r2SCAN predicts that vacancy-mediated migration of rhodium in orthorhombic TiSi (#62) (on the Ti site, paired with a V_Ti, axes b < c < a) has a QTAIM charge of Rh in the ground-state configuration of -0.68 e, a magnetic moment of the rhodium atom in the minimum-energy configuration of 0 μ_B, a relaxation volume in the lowest-energy state of -5.0 Å3 and a nearest rhodium-silicon separation in the lowest-energy state of 2.46 Å. r2SCAN predicts that an excess Rh atom in non-crystalline LaAlO3 (charge +2 e, most stable site in each amorphous cell, cell-averaged) (remark: a learned potential made the glass) has a Bader charge on the Rh atom of 0.90 e and a total spin magnetic moment of 1 μ_B. r2SCAN predicts that interstitial rhodium (Rh_{i}) diffusion in cubic Ta (#229) has a Bader charge on Rh at the saddle point of -1.64 e, a local magnetic moment on Rh in the transition state of 0 μ_B, a saddle-point relaxation volume of 22.7 Å3 and a nearest rhodium-tantalum distance at the transition state of 2.33 Å. r2SCAN predicts that Rh on C's site in Ta2C (P-3m1) has a Bader charge on Rh of -1.64 e, a μ(Rh) of 0 μ_B, a relaxation volume ΔV_rel of 16.3 Å3 and a shortest rhodium-tantalum distance of 2.29 Å. r²SCAN on r²SCAN+rVV10 geometries gives a surface Rh atom (bonded to 9 Rh, and to N of the adsorbate; 0.1 Å above the adsorbate-free surface's top heavy atom; one of 2 alike) beside the adsorbed product of the step SiMe3(NMe2) → SiMe3* + NMe2* on Rh(111) (clean surface) (at a coverage of 1.01/nm²) (remark: the product may have lower forms) a Bader atomic charge q(Rh) in the electronic ground state of 0.11 e and an atoms-in-molecules (AIM) charge on Rh with the core vacancy present and its charge counted of -0.01 e. r2SCAN gives a rhodium substitutional on hafnium in cubic HfC (#225) a Bader charge on Rh of 0.50 e, a μ(Rh) of 0 μ_B, a relaxation volume ΔV_rel of -4.3 Å3 and a shortest rhodium-carbon distance of 2.32 Å. r2SCAN predicts that an excess Rh atom in non-crystalline Y2Si2O7 (charge +2 e, most stable site in each amorphous cell, cell-averaged) (remark: a learned potential made the glass) has a Bader charge on the Rh atom of 1.01 e and a total spin magnetic moment of 1 μ_B.